Simulation summary

At the DFT (r2SCAN) level, AgAu6Sn2 [C2/m] shows a real part of the dielectric function at 633 nm of -18 and an imaginary part of the dielectric function at 633 nm of 20.

According to DFT (r2SCAN), Heusler Fe₂VSi has a real part of the dielectric function at 633 nm of 17 and an imaginary part of the dielectric function at 633 nm of 28.

According to DFT (r2SCAN), CaY₄Ag₅ [P4/mmm] has a real part of the dielectric function at 633 nm of -4.4 and an imaginary part of the dielectric function at 633 nm of 5.4.

At the DFT (r2SCAN) level, Ag₂Au [I4/mmm] shows a real part of the dielectric function at 633 nm of -16 and an imaginary part of the dielectric function at 633 nm of 2.0.

At the DFT (r2SCAN) level, VMnFeCo [F-43m] shows a real part of the dielectric function at 633 nm of 10 and an imaginary part of the dielectric function at 633 nm of 29.

According to DFT (r2SCAN), La₂YMg₅ [I4/mmm] has a real part of the dielectric function at 633 nm of -5.0 and an imaginary part of the dielectric function at 633 nm of 20.

According to DFT (r2SCAN), HfRu₂Zn [P4/mmm] has a real part of the dielectric function at 633 nm of 0.98 and an imaginary part of the dielectric function at 633 nm of 9.1.

According to DFT (r2SCAN), BaPd₄Si₄ [I4/m] has a real part of the dielectric function at 633 nm of 17 and an imaginary part of the dielectric function at 633 nm of 18.

At the DFT (r2SCAN) level, Sc₄CuZn₂Ga [R-3m] shows a real part of the dielectric function at 633 nm of 2.6 and an imaginary part of the dielectric function at 633 nm of 17.

At the DFT (r2SCAN) level, Mg4Ag5Ga2 [C2/m] shows a real part of the dielectric function at 633 nm of -14 and an imaginary part of the dielectric function at 633 nm of 21.

According to DFT (r2SCAN), LiMgTl [P6₃/mmc] has a real part of the dielectric function at 633 nm of -16 and an imaginary part of the dielectric function at 633 nm of 12.

According to DFT (r2SCAN), Fe₂Pt₃Cu [P4/mmm] has a real part of the dielectric function at 633 nm of -4.1 and an imaginary part of the dielectric function at 633 nm of 28.

At the DFT (r2SCAN) level, Zr₅Pb₃Sn [P6₃/mcm] shows a real part of the dielectric function at 633 nm of 2.9 and an imaginary part of the dielectric function at 633 nm of 20.

At the DFT (r2SCAN) level, Ni₃Sn₄ [C2/m] shows a real part of the dielectric function at 633 nm of -1.3 and an imaginary part of the dielectric function at 633 nm of 22.

According to DFT (r2SCAN), Sc₅ZrIr₄ [P4/mmm] has a real part of the dielectric function at 633 nm of -6.9 and an imaginary part of the dielectric function at 633 nm of 15.

According to DFT (r2SCAN), ScGa₂Al₃ [C2/c] has a real part of the dielectric function at 633 nm of -14 and an imaginary part of the dielectric function at 633 nm of 39.